Relaxed structures from a DFT study of an In vacancy near the interface of pseudomorphic In0.5Ga0.5As on InP(001)

They can include metastable forms and reference structures, such as a clean host or a free molecule. Learned potentials proposed many of the starting structures, and made any amorphous part.

A periodic cell (As56Ga24In71P40, charge +1), relaxed in HSE06:
191
Lattice="11.8138 0 0 0 11.8138 0 0 0 35.5036" pbc="T T T"
As 4.377 1.567 0.748
As 10.284 1.566 0.747
As 1.533 4.344 0.748
As 7.44 4.343 0.749
As 4.377 7.474 0.748
As 10.285 7.473 0.748
As 7.438 10.249 0.749
As 1.532 10.251 0.749
In 0.004 0.006 2.189
In 5.911 0.004 2.189
Ga 2.958 2.959 2.222
Ga 8.867 2.956 2.222
In 0.006 5.911 2.189
In 5.912 5.912 2.188
Ga 2.958 8.865 2.222
Ga 8.864 8.863 2.221
As 1.602 1.468 3.681
As 7.512 1.462 3.679
As 10.227 4.449 3.681
As 4.316 4.453 3.679
As 1.605 7.371 3.68
As 7.51 7.37 3.682
As 4.316 10.358 3.681
As 10.221 10.358 3.678
In 0.013 2.963 5.139
In 5.918 2.961 5.125
In 0.009 8.869 5.126
In 5.916 8.867 5.132
Ga 2.961 0.009 5.155
Ga 8.868 0.002 5.157
Ga 2.965 5.916 5.158
Ga 8.872 5.91 5.155
As 4.335 1.488 6.617
As 10.239 1.481 6.623
As 1.603 4.44 6.63
As 7.505 4.431 6.619
As 4.334 7.393 6.626
As 10.242 7.392 6.617
As 1.592 10.345 6.619
As 7.501 10.339 6.628
In 0.01 0.006 8.096
In 5.915 0.011 8.091
Ga 2.982 2.967 8.082
Ga 8.871 2.954 8.077
In 0.02 5.928 8.093
In 5.927 5.913 8.088
Ga 2.963 8.877 8.075
Ga 8.874 8.86 8.078
As 10.242 4.431 9.549
As 1.613 1.494 9.554
As 7.505 1.487 9.57
As 4.355 4.432 9.577
As 1.605 7.419 9.571
As 7.517 7.389 9.569
As 4.324 10.345 9.565
As 10.235 10.329 9.568
Ga 2.965 0.019 11.018
In 0.032 2.977 11.015
Ga 2.991 5.94 11
Ga 8.886 5.898 11.012
In 5.916 8.866 11.022
Ga 8.857 11.799 11.01
In 5.945 2.965 11.07
In 0.018 8.885 11.061
As 4.318 1.484 12.524
As 10.254 1.463 12.457
As 7.563 4.44 12.547
As 1.62 4.481 12.472
As 10.252 7.349 12.507
As 4.344 7.391 12.512
As 7.49 10.343 12.516
As 1.597 10.4 12.533
Ga 2.981 3.036 13.935
Ga 8.849 8.807 13.922
Ga 2.979 8.902 13.942
In 11.81 0.069 14.007
Ga 8.969 2.926 13.951
In 0.083 5.943 13.994
In 5.946 5.922 13.986
In 5.886 11.807 13.998
As 7.515 1.539 15.432
As 4.37 4.418 15.443
As 1.619 7.479 15.448
As 10.253 10.268 15.392
As 1.546 1.662 15.475
As 10.407 4.346 15.489
As 7.549 7.359 15.477
As 4.274 10.352 15.482
Ga 8.558 11.507 16.593
Ga 2.977 5.93 16.815
Ga 2.865 0.042 16.933
Ga 8.911 5.816 16.937
In 5.863 8.801 16.928
As 0.001 2.904 16.994
In 5.933 2.97 16.997
In 0.018 8.888 16.995
As 1.485 4.475 18.198
As 4.354 1.392 18.356
As 7.639 4.325 18.446
As 4.335 7.263 18.397
As 10.284 7.284 18.361
As 7.403 10.389 18.386
As 1.325 10.638 18.436
In 11.393 0.397 19.89
In 9.222 2.561 19.887
In 2.89 2.929 19.899
In 5.979 5.819 19.93
In 11.782 5.843 19.941
In 8.882 8.839 19.946
In 2.853 8.943 19.886
In 5.88 0.025 19.984
P 1.45 7.379 21.346
P 1.399 1.497 21.374
P 7.398 1.484 21.387
P 4.406 4.399 21.35
P 10.334 4.358 21.391
P 7.362 7.384 21.385
P 4.405 10.311 21.381
P 10.327 10.361 21.371
In 2.906 0 22.832
In 2.948 5.911 22.839
In 8.85 5.878 22.843
In 11.793 8.862 22.848
In 5.892 2.942 22.86
In 0.016 2.976 22.925
In 5.88 8.845 22.883
In 8.816 11.775 22.884
P 4.402 1.463 24.312
P 10.317 1.462 24.329
P 7.366 4.423 24.324
P 4.408 7.368 24.337
P 10.319 7.372 24.313
P 1.458 10.33 24.32
P 1.493 4.456 24.355
P 7.351 10.314 24.357
In 2.953 2.949 25.819
In 8.847 2.942 25.81
In 5.897 5.897 25.815
In 11.801 5.918 25.816
In 8.849 8.841 25.817
In 2.934 8.86 25.813
In 5.877 11.811 25.815
In 11.794 11.808 25.81
P 1.465 1.469 27.277
P 7.364 1.47 27.28
P 4.426 4.425 27.291
P 10.325 4.428 27.275
P 1.463 7.386 27.29
P 7.371 7.371 27.287
P 4.411 10.332 27.287
P 10.325 10.328 27.282
In 2.939 -0.001 28.767
In 5.902 2.949 28.768
In 11.804 2.951 28.755
In 2.944 5.905 28.765
In 8.853 5.899 28.767
In 5.896 8.857 28.761
In 11.803 8.862 28.768
In 8.848 11.809 28.759
P 4.417 1.48 30.237
P 10.323 1.481 30.23
P 1.472 4.419 30.232
P 7.383 4.418 30.24
P 4.417 7.388 30.236
P 10.324 7.387 30.237
P 1.472 10.329 30.24
P 7.38 10.326 30.234
In 5.901 -0.001 31.695
In 11.806 0.003 31.695
In 2.947 2.954 31.73
In 8.858 2.95 31.732
In 5.902 5.907 31.695
In 11.809 5.906 31.694
In 2.948 8.86 31.732
In 8.854 8.86 31.731
P 1.467 1.456 33.19
P 7.374 1.454 33.19
P 10.34 4.45 33.19
P 4.432 4.451 33.19
P 1.467 7.362 33.19
P 7.374 7.362 33.191
P 4.432 10.358 33.191
P 10.338 10.358 33.19
In 0 2.956 34.643
In 5.907 2.955 34.643
In -0.001 8.863 34.643
In 5.906 8.862 34.643
In 2.952 0.003 34.69
In 8.859 0.001 34.691
In 2.953 5.909 34.69
In 8.86 5.908 34.69

A periodic cell (As56Ga24In71P40, net moment 1 μB), relaxed in HSE06:
191
Lattice="11.8138 0 0 0 11.8138 0 0 0 35.5036" pbc="T T T"
As 4.379 1.567 0.749
As 10.287 1.567 0.748
As 1.535 4.345 0.749
As 7.442 4.344 0.75
As 4.38 7.474 0.749
As 10.287 7.473 0.749
As 1.534 10.252 0.749
As 7.44 10.25 0.749
In 0.007 0.007 2.195
In 5.912 0.004 2.194
Ga 2.96 2.959 2.226
Ga 8.868 2.957 2.227
In 0.008 5.911 2.195
In 5.915 5.913 2.194
Ga 2.961 8.866 2.226
Ga 8.866 8.863 2.225
As 1.604 1.468 3.684
As 7.513 1.463 3.682
As 10.229 4.448 3.685
As 4.319 4.452 3.681
As 1.607 7.372 3.683
As 7.513 7.371 3.685
As 4.318 10.358 3.685
As 10.224 10.357 3.68
In 0.013 2.961 5.15
In 5.919 2.961 5.136
In 0.011 8.868 5.137
In 5.918 8.867 5.143
Ga 2.963 0.009 5.164
Ga 8.87 0.002 5.164
Ga 2.967 5.916 5.165
Ga 8.874 5.91 5.164
As 4.337 1.486 6.624
As 10.24 1.476 6.628
As 1.605 4.441 6.632
As 7.506 4.431 6.624
As 4.336 7.391 6.631
As 10.244 7.39 6.624
As 1.594 10.346 6.624
As 7.504 10.341 6.632
In 0.01 0.002 8.111
In 5.919 0.011 8.106
Ga 2.98 2.967 8.093
Ga 8.87 2.951 8.089
In 0.021 5.924 8.107
In 5.929 5.913 8.104
Ga 2.967 8.876 8.086
Ga 8.877 8.862 8.091
As 1.61 1.496 9.56
As 7.505 1.488 9.582
As 4.354 4.428 9.583
As 10.244 4.424 9.553
As 1.607 7.418 9.575
As 7.519 7.391 9.574
As 4.328 10.344 9.571
As 10.236 10.326 9.58
Ga 2.969 0.022 11.029
In 0.022 2.965 11.037
Ga 2.992 5.939 11.013
Ga 8.891 5.897 11.021
In 5.925 8.872 11.041
Ga 8.861 11.803 11.035
In 5.936 2.96 11.093
In 0.017 8.875 11.081
As 4.32 1.47 12.543
As 10.251 1.462 12.484
As 7.559 4.446 12.545
As 1.617 4.477 12.475
As 10.249 7.343 12.519
As 4.348 7.391 12.516
As 7.496 10.345 12.53
As 1.601 10.4 12.531
Ga 2.976 3.029 13.943
In 5.92 0.004 14.04
In 11.795 0.026 14.032
Ga 8.922 2.915 13.979
In 0.08 5.933 14.008
In 5.95 5.925 14.001
Ga 8.871 8.83 13.956
Ga 2.983 8.903 13.95
As 4.367 4.415 15.444
As 1.624 7.471 15.449
As 10.216 10.295 15.428
As 7.548 1.502 15.459
As 1.533 1.651 15.473
As 10.394 4.336 15.493
As 7.553 7.366 15.485
As 4.279 10.354 15.486
Ga 2.975 5.924 16.821
Ga 2.87 0.047 16.938
Ga 8.954 0.03 16.929
Ga 8.917 5.825 16.947
In 5.897 8.841 16.947
As 11.777 2.866 16.993
In 5.959 2.953 16.956
In 0.005 8.906 16.955
As 1.47 4.458 18.186
As 7.447 10.434 18.341
As 4.373 1.393 18.353
As 7.632 4.326 18.441
As 4.339 7.272 18.383
As 10.283 7.306 18.361
As 1.319 10.635 18.427
In 11.359 0.404 19.851
In 9.217 2.564 19.883
In 2.888 2.921 19.879
In 5.97 5.822 19.918
In 11.778 5.846 19.919
In 2.85 8.943 19.871
In 8.835 8.866 19.921
In 5.904 11.797 19.956
P 4.4 4.396 21.343
P 1.447 7.379 21.339
P 1.392 1.488 21.357
P 7.389 1.477 21.379
P 10.332 4.369 21.39
P 7.358 7.38 21.383
P 4.398 10.312 21.378
P 10.318 10.36 21.357
In 2.902 0.006 22.815
In 5.891 2.941 22.842
In 2.945 5.911 22.823
In 8.85 5.885 22.834
In 11.789 8.869 22.827
In 0.018 2.973 22.901
In 5.875 8.843 22.867
In 8.817 11.777 22.866
P 4.401 1.464 24.308
P 10.317 1.464 24.323
P 7.365 4.423 24.319
P 1.49 4.455 24.348
P 4.405 7.367 24.332
P 10.32 7.38 24.309
P 1.456 10.332 24.313
P 7.349 10.315 24.348
In 8.847 2.942 25.797
In 2.953 2.95 25.806
In 5.896 5.896 25.803
In 11.8 5.92 25.802
In 8.847 8.846 25.806
In 2.931 8.861 25.8
In 5.876 11.812 25.801
In 11.793 11.809 25.797
P 1.464 1.47 27.273
P 7.364 1.47 27.276
P 4.425 4.426 27.287
P 10.324 4.43 27.27
P 1.462 7.386 27.285
P 7.37 7.372 27.283
P 4.41 10.333 27.281
P 10.324 10.33 27.279
In 11.804 2.953 28.746
In 2.939 0 28.758
In 5.902 2.95 28.76
In 2.944 5.906 28.757
In 8.853 5.901 28.758
In 5.896 8.858 28.753
In 11.802 8.863 28.76
In 8.848 11.811 28.752
P 4.417 1.481 30.234
P 10.324 1.482 30.228
P 1.472 4.42 30.23
P 7.383 4.419 30.237
P 4.418 7.389 30.234
P 10.324 7.388 30.234
P 1.472 10.33 30.237
P 7.379 10.327 30.232
In 5.902 0 31.691
In 11.806 0.004 31.691
In 2.948 2.954 31.726
In 8.858 2.952 31.728
In 5.903 5.907 31.691
In 11.81 5.907 31.691
In 2.949 8.861 31.728
In 8.855 8.861 31.727
P 1.468 1.457 33.189
P 7.375 1.454 33.189
P 4.433 4.451 33.188
P 10.341 4.451 33.189
P 1.468 7.362 33.189
P 7.375 7.362 33.19
P 4.433 10.358 33.189
P 10.339 10.358 33.188
In 0.002 2.957 34.644
In 5.908 2.956 34.644
In 0.001 8.864 34.643
In 5.908 8.863 34.643
In 2.954 0.004 34.69
In 8.861 0.002 34.691
In 2.955 5.91 34.69
In 8.862 5.909 34.69

A periodic cell (As56Ga24In71P40, charge -1), relaxed in HSE06:
191
Lattice="11.8138 0 0 0 11.8138 0 0 0 35.5036" pbc="T T T"
As 4.376 1.565 0.749
As 10.283 1.565 0.749
As 1.53 4.343 0.749
As 7.437 4.343 0.749
As 4.376 7.472 0.749
As 10.283 7.471 0.749
As 7.437 10.25 0.749
As 1.53 10.25 0.749
In 0 0.002 2.2
In 5.907 0 2.199
Ga 2.953 2.954 2.231
Ga 8.861 2.954 2.231
In 0 5.907 2.2
In 5.907 5.908 2.199
Ga 2.953 8.861 2.23
Ga 8.86 8.861 2.23
As 1.596 1.464 3.687
As 7.504 1.462 3.684
As 4.309 4.447 3.684
As 10.217 4.445 3.687
As 1.597 7.369 3.684
As 7.504 7.369 3.685
As 4.309 10.353 3.685
As 10.216 10.354 3.684
In 5.906 2.954 5.147
In 0 8.861 5.148
In 5.906 8.861 5.15
Ga 2.953 0.001 5.173
Ga 8.861 0.002 5.173
In 0 2.954 5.155
Ga 2.952 5.907 5.173
Ga 8.86 5.908 5.173
As 4.322 1.479 6.629
As 10.229 1.475 6.634
As 1.583 4.434 6.634
As 7.491 4.43 6.629
As 4.322 7.384 6.63
As 10.23 7.385 6.629
As 1.582 10.338 6.629
As 7.49 10.339 6.63
In 5.907 0.005 8.118
Ga 2.953 2.954 8.104
Ga 8.858 2.955 8.104
In 0 5.913 8.124
In 5.905 5.904 8.118
Ga 2.95 8.861 8.1
Ga 8.862 8.862 8.1
In 11.812 11.809 8.124
As 1.588 1.486 9.576
As 7.497 1.485 9.58
As 4.315 4.425 9.58
As 10.223 4.423 9.576
As 1.589 7.401 9.584
As 7.498 7.392 9.572
As 4.314 10.331 9.572
As 10.223 10.322 9.584
Ga 2.95 -0.001 11.049
Ga 8.861 5.91 11.049
Ga 8.866 0.002 11.052
In -0.001 2.954 11.074
In 5.905 2.954 11.078
Ga 2.946 5.907 11.052
In -0.001 8.861 11.095
In 5.906 8.861 11.059
As 4.313 1.457 12.525
As 10.227 1.462 12.523
As 1.585 4.447 12.523
As 7.499 4.452 12.524
As 10.236 7.346 12.542
As 4.321 7.377 12.516
As 7.491 10.345 12.516
As 1.576 10.377 12.542
In 5.909 0.005 14.026
Ga 2.913 2.929 14.005
Ga 8.898 2.98 14.005
In 5.903 5.903 14.026
Ga 2.933 8.856 13.977
Ga 8.878 8.866 13.978
In 0.031 0.08 14.089
In 11.78 5.829 14.089
As 7.517 1.496 15.441
As 4.295 4.412 15.441
As 1.6 7.38 15.448
As 10.212 10.341 15.448
As 7.525 7.393 15.451
As 4.287 10.329 15.451
As 1.489 1.665 15.582
As 10.323 4.242 15.582
Ga 2.901 0.069 16.899
In 5.906 2.954 16.913
Ga 8.911 5.839 16.899
In -0.001 8.861 16.908
Ga 8.954 0.103 16.96
Ga 2.858 5.805 16.96
In 5.906 8.861 16.954
As 10.538 1.664 18.024
As 1.275 4.243 18.024
As 4.346 7.272 18.331
As 7.467 10.449 18.331
As 4.362 1.409 18.365
As 7.451 4.498 18.365
As 10.304 7.271 18.352
As 1.509 10.45 18.352
In 11.713 0.131 19.834
In 8.975 2.848 19.794
In 2.838 3.059 19.794
In 0.1 5.777 19.834
In 5.912 0.002 19.946
In 5.901 5.906 19.946
In 2.94 8.86 19.896
In 8.873 8.861 19.896
P 1.462 1.511 21.343
P 10.352 4.396 21.343
P 10.356 10.354 21.35
P 7.409 1.505 21.359
P 4.405 4.401 21.359
P 1.457 7.367 21.35
P 7.383 7.404 21.386
P 4.431 10.316 21.386
In 2.933 0.019 22.81
In 0 2.953 22.848
In 5.907 2.953 22.832
In 2.952 5.908 22.827
In 8.881 5.888 22.81
In 0 8.86 22.826
In 8.861 11.812 22.827
In 5.907 8.86 22.876
P 4.426 1.473 24.311
P 10.334 1.471 24.326
P 1.479 4.436 24.326
P 7.388 4.434 24.312
P 4.423 7.375 24.332
P 10.335 7.381 24.31
P 1.478 10.34 24.31
P 7.39 10.346 24.332
In 5.901 0.005 25.793
In 2.956 2.954 25.789
In 8.857 2.952 25.789
In 0 5.911 25.789
In 5.912 5.902 25.793
In 2.949 8.865 25.792
In 8.864 8.856 25.792
In 0 11.809 25.789
P 1.477 1.474 27.272
P 7.38 1.478 27.277
P 4.433 4.429 27.277
P 10.336 4.433 27.272
P 1.474 7.386 27.277
P 7.384 7.382 27.277
P 4.429 10.339 27.277
P 10.339 10.335 27.277
In 8.86 0 28.748
In 0 2.953 28.742
In 2.954 5.907 28.748
In 5.907 8.86 28.747
In 2.952 0.001 28.751
In 5.907 2.953 28.751
In 8.861 5.906 28.751
In 0 8.86 28.752
P 4.425 1.484 30.233
P 10.333 1.484 30.228
P 1.481 4.423 30.228
P 7.389 4.423 30.233
P 4.426 7.391 30.23
P 10.332 7.39 30.233
P 1.482 10.331 30.233
P 7.388 10.33 30.23
In -0.001 0.001 31.688
In 5.907 0 31.689
In 2.952 2.954 31.724
In 8.861 2.953 31.724
In 0.001 5.906 31.688
In 5.907 5.907 31.689
In 2.954 8.86 31.725
In 8.86 8.861 31.725
P 1.47 1.456 33.188
P 7.378 1.456 33.188
P 4.435 4.451 33.188
P 10.343 4.451 33.188
P 1.471 7.362 33.188
P 7.378 7.363 33.188
P 4.436 10.358 33.188
P 10.342 10.358 33.188
In 0 2.954 34.645
In 5.907 2.954 34.644
In 0 8.861 34.645
In 5.907 8.861 34.645
In 2.953 0 34.691
In 8.86 0 34.692
In 2.953 5.907 34.692
In 8.861 5.907 34.691

A periodic cell (As56Ga24In71P40, charge -1, net moment 2 μB), relaxed in HSE06:
191
Lattice="11.8138 0 0 0 11.8138 0 0 0 35.5036" pbc="T T T"
As 4.376 1.565 0.75
As 10.283 1.565 0.75
As 1.53 4.343 0.75
As 7.437 4.343 0.75
As 4.376 7.472 0.75
As 7.437 10.25 0.75
As 10.283 7.471 0.75
As 1.53 10.251 0.75
In 0 0.002 2.201
In 5.907 0 2.2
Ga 2.953 2.954 2.231
Ga 8.861 2.954 2.231
In 0 5.907 2.201
In 5.907 5.908 2.2
Ga 2.953 8.861 2.23
Ga 8.86 8.861 2.23
As 1.596 1.464 3.688
As 7.504 1.461 3.686
As 4.309 4.447 3.686
As 10.217 4.445 3.688
As 1.597 7.369 3.686
As 7.503 7.37 3.687
As 4.31 10.353 3.687
As 10.215 10.353 3.686
In 5.906 2.954 5.149
In 0 8.861 5.149
Ga 2.953 0.001 5.173
Ga 8.859 0 5.175
In 0 2.954 5.157
Ga 2.953 5.908 5.175
Ga 8.86 5.908 5.174
In 5.906 8.861 5.154
As 4.322 1.479 6.631
As 10.228 1.473 6.637
As 1.584 4.436 6.637
As 7.49 4.43 6.631
As 4.322 7.385 6.637
As 10.23 7.385 6.632
As 1.583 10.338 6.631
As 7.49 10.338 6.637
In 5.905 0.004 8.122
Ga 2.953 2.954 8.104
Ga 8.858 2.955 8.104
In 0 5.915 8.126
In 5.907 5.905 8.122
Ga 2.95 8.864 8.105
Ga 8.862 8.859 8.105
In 11.812 11.808 8.126
As 1.587 1.488 9.576
As 7.495 1.487 9.584
As 4.316 4.422 9.584
As 10.225 4.421 9.576
As 1.587 7.404 9.589
As 7.502 7.388 9.58
As 4.31 10.335 9.58
As 10.224 10.319 9.589
Ga 2.95 5.911 11.05
Ga 8.861 11.812 11.05
Ga 2.944 0.006 11.052
In -0.001 2.954 11.072
In 5.905 2.954 11.082
Ga 8.867 5.903 11.052
In -0.001 8.861 11.103
In 5.906 8.861 11.058
As 4.309 1.46 12.533
As 10.224 1.464 12.522
As 1.587 4.444 12.522
As 7.503 4.449 12.532
As 4.32 7.377 12.514
As 7.492 10.345 12.514
As 10.239 7.336 12.551
As 1.573 10.387 12.551
Ga 8.859 2.935 13.998
Ga 2.953 2.974 13.998
In 5.904 5.912 14.024
Ga 2.94 8.86 13.971
Ga 8.872 8.862 13.971
In 5.908 11.81 14.024
In 11.794 0.046 14.088
In 0.018 5.862 14.088
As 7.512 7.408 15.448
As 4.3 10.314 15.448
As 7.502 1.482 15.457
As 1.585 1.564 15.523
As 10.227 4.343 15.523
As 4.31 4.426 15.457
As 1.619 7.401 15.466
As 10.194 10.32 15.466
Ga 2.952 0.016 16.918
In 5.906 2.954 16.929
Ga 8.86 5.892 16.918
In -0.001 8.861 16.926
Ga 8.933 0.08 16.966
Ga 2.88 5.828 16.966
In 5.906 8.861 16.958
As 10.495 1.64 18.035
As 1.318 4.268 18.036
As 4.352 7.28 18.35
As 7.461 10.441 18.349
As 4.375 1.396 18.377
As 7.437 4.511 18.377
As 10.292 7.282 18.365
As 1.52 10.439 18.365
In 11.732 0.135 19.81
In 8.964 2.875 19.783
In 2.849 3.033 19.783
In 0.081 5.772 19.81
In 2.941 8.856 19.904
In 8.871 8.865 19.903
In 5.895 5.909 19.955
In 5.918 11.812 19.955
P 1.462 1.511 21.342
P 10.352 4.396 21.343
P 1.45 7.354 21.34
P 10.363 10.367 21.339
P 7.416 1.511 21.355
P 4.397 4.395 21.355
P 7.381 7.406 21.394
P 4.432 10.315 21.394
In 2.932 0.018 22.806
In 8.867 0.003 22.82
In 0 2.953 22.843
In 5.907 2.953 22.826
In 2.946 5.903 22.821
In 8.881 5.889 22.806
In 0 8.86 22.811
In 5.907 8.86 22.879
P 4.426 1.473 24.308
P 10.336 1.473 24.325
P 1.477 4.434 24.325
P 7.387 4.434 24.308
P 4.419 7.371 24.328
P 10.337 7.384 24.304
P 1.477 10.337 24.304
P 7.394 10.35 24.328
In 5.903 0.006 25.788
In 2.957 2.954 25.785
In 8.857 2.953 25.785
In -0.001 5.914 25.784
In 5.911 5.901 25.788
In 2.948 8.864 25.787
In 8.866 8.857 25.787
In 0.001 11.807 25.784
P 1.478 1.473 27.269
P 7.38 1.478 27.275
P 4.433 4.429 27.275
P 10.336 4.434 27.269
P 1.474 7.386 27.275
P 7.384 7.382 27.272
P 4.43 10.339 27.272
P 10.34 10.335 27.275
In 2.953 0 28.747
In 8.86 0 28.744
In 0 2.953 28.738
In 5.907 2.953 28.748
In 2.954 5.907 28.744
In 8.861 5.907 28.747
In 0 8.86 28.749
In 5.907 8.86 28.742
P 4.425 1.483 30.231
P 10.333 1.485 30.226
P 1.481 4.422 30.226
P 7.389 4.424 30.231
P 4.426 7.391 30.228
P 10.332 7.39 30.231
P 1.482 10.331 30.231
P 7.388 10.33 30.228
In -0.001 0.001 31.686
In 5.907 -0.001 31.686
In 2.952 2.954 31.721
In 8.861 2.953 31.721
In 0 5.906 31.686
In 5.907 5.908 31.686
In 2.954 8.86 31.722
In 8.86 8.861 31.722
P 1.47 1.456 33.187
P 7.378 1.456 33.187
P 4.435 4.451 33.187
P 10.343 4.451 33.187
P 1.471 7.362 33.187
P 7.377 7.363 33.188
P 4.436 10.358 33.188
P 10.343 10.358 33.187
In 0 2.954 34.644
In 5.907 2.954 34.643
In 0 8.861 34.644
In 5.907 8.861 34.644
In 2.953 0 34.69
In 8.86 0 34.69
In 2.953 5.907 34.69
In 8.861 5.907 34.69

A periodic cell (As56Ga24In71P40, charge -2, net moment 1 μB), relaxed in HSE06:
191
Lattice="11.8138 0 0 0 11.8138 0 0 0 35.5036" pbc="T T T"
As 4.376 1.564 0.748
As 10.283 1.564 0.748
As 1.53 4.343 0.748
As 7.437 4.343 0.748
As 4.376 7.471 0.748
As 10.283 7.471 0.748
As 1.53 10.25 0.748
As 7.437 10.25 0.748
In 0 0.001 2.203
In 5.907 0 2.203
Ga 2.953 2.953 2.232
Ga 8.86 2.954 2.232
In -0.001 5.907 2.203
In 5.906 5.907 2.203
Ga 2.953 8.861 2.231
Ga 8.86 8.861 2.231
As 1.597 1.463 3.685
As 7.504 1.463 3.684
As 4.309 4.445 3.684
As 10.216 4.444 3.685
As 1.597 7.369 3.684
As 7.504 7.37 3.684
As 4.309 10.351 3.684
As 10.216 10.352 3.684
Ga 2.953 0 5.176
Ga 8.861 0.001 5.176
In 0 2.954 5.158
In 5.906 2.954 5.155
Ga 2.952 5.906 5.176
Ga 8.86 5.908 5.176
In 0 8.861 5.154
In 5.906 8.861 5.156
As 4.322 1.476 6.63
As 10.23 1.473 6.633
As 1.583 4.434 6.633
As 7.491 4.432 6.63
As 4.322 7.38 6.63
As 10.229 7.383 6.63
As 1.583 10.338 6.63
As 7.491 10.341 6.63
In 5.908 0.004 8.128
Ga 2.952 2.952 8.109
Ga 8.861 2.955 8.109
In -0.001 5.911 8.133
In 5.904 5.904 8.128
Ga 2.951 8.858 8.106
Ga 8.862 8.863 8.106
In 0 11.81 8.133
As 1.59 1.486 9.579
As 7.5 1.488 9.579
As 4.312 4.42 9.579
As 10.223 4.421 9.579
As 1.589 7.399 9.584
As 7.498 7.395 9.572
As 4.314 10.326 9.572
As 10.224 10.322 9.584
Ga 8.872 0.008 11.061
In 0 2.954 11.088
In 5.906 2.954 11.082
Ga 2.941 5.899 11.061
Ga 8.86 5.912 11.056
In 0 8.86 11.101
In 5.906 8.861 11.071
Ga 2.953 11.809 11.056
As 4.318 1.454 12.521
As 10.228 1.463 12.533
As 1.585 4.444 12.533
As 7.495 4.453 12.521
As 10.239 7.345 12.541
As 4.318 7.369 12.515
As 1.574 10.376 12.541
As 7.495 10.352 12.515
In 5.914 0.006 14.034
Ga 2.912 2.907 14.011
Ga 8.901 3 14.011
In 5.899 5.901 14.034
Ga 2.933 8.852 13.976
Ga 8.88 8.869 13.976
In 0.044 0.082 14.101
In 11.769 5.825 14.101
As 7.522 1.503 15.445
As 4.29 4.404 15.445
As 7.523 7.399 15.446
As 4.29 10.322 15.446
As 10.215 10.341 15.45
As 1.598 7.38 15.45
As 1.48 1.676 15.594
As 10.332 4.232 15.594
Ga 2.897 0.07 16.863
In 5.906 2.954 16.921
Ga 8.916 5.838 16.864
In 0 8.861 16.917
In 5.907 8.861 16.946
Ga 8.958 0.104 16.962
Ga 2.855 5.804 16.963
As 10.526 1.651 18.067
As 1.287 4.258 18.068
As 4.347 7.272 18.333
As 7.466 10.45 18.332
As 4.357 1.399 18.361
As 7.455 4.509 18.361
As 10.292 7.271 18.352
As 1.52 10.451 18.352
In 11.716 0.116 19.824
In 8.965 2.862 19.786
In 2.848 3.047 19.786
In 0.097 5.792 19.825
In 5.911 0.004 19.931
In 5.902 5.904 19.932
In 2.943 8.862 19.881
In 8.87 8.86 19.881
P 1.463 1.504 21.347
P 10.35 4.404 21.347
P 7.404 1.509 21.36
P 4.409 4.4 21.36
P 1.459 7.376 21.354
P 7.38 7.405 21.387
P 4.433 10.317 21.387
P 10.354 10.347 21.354
In 2.933 0.018 22.8
In 8.861 0 22.813
In 0 2.954 22.832
In 5.907 2.954 22.827
In 2.952 5.908 22.813
In 8.879 5.89 22.8
In 0 8.861 22.822
In 5.907 8.861 22.866
P 4.426 1.472 24.315
P 10.334 1.472 24.324
P 1.479 4.436 24.324
P 7.387 4.436 24.315
P 4.422 7.375 24.331
P 10.334 7.381 24.314
P 1.479 10.341 24.314
P 7.391 10.347 24.331
In 5.902 0.005 25.785
In 2.955 2.955 25.78
In 8.858 2.953 25.78
In 0 5.91 25.781
In 5.911 5.903 25.785
In 2.949 8.865 25.785
In 8.864 8.857 25.785
In -0.001 11.812 25.781
P 1.476 1.476 27.273
P 7.381 1.478 27.277
P 4.432 4.43 27.277
P 10.336 4.433 27.273
P 1.474 7.385 27.278
P 7.383 7.383 27.277
P 4.429 10.339 27.277
P 10.339 10.337 27.278
In 2.952 0.002 28.745
In 8.86 0 28.743
In 0 2.954 28.738
In 5.906 2.954 28.746
In 2.953 5.908 28.743
In 8.861 5.906 28.745
In 0 8.861 28.746
In 5.906 8.861 28.742
P 4.425 1.484 30.232
P 10.332 1.485 30.229
P 1.481 4.423 30.229
P 7.388 4.424 30.232
P 4.425 7.391 30.23
P 10.332 7.391 30.232
P 1.481 10.331 30.232
P 7.388 10.33 30.23
In -0.001 0.001 31.686
In 5.907 0 31.686
In 2.952 2.954 31.721
In 8.861 2.953 31.721
In 0 5.906 31.686
In 5.906 5.908 31.686
In 2.953 8.861 31.721
In 8.86 8.861 31.722
P 1.47 1.456 33.187
P 7.378 1.456 33.187
P 4.435 4.452 33.187
P 10.343 4.451 33.187
P 1.471 7.363 33.187
P 7.377 7.363 33.187
P 4.436 10.358 33.187
P 10.342 10.359 33.187
In 0 2.954 34.645
In 5.906 2.954 34.644
In 0 8.861 34.644
In 5.906 8.861 34.645
In 2.953 0 34.691
In 8.86 0 34.691
In 2.953 5.907 34.691
In 8.86 5.907 34.691
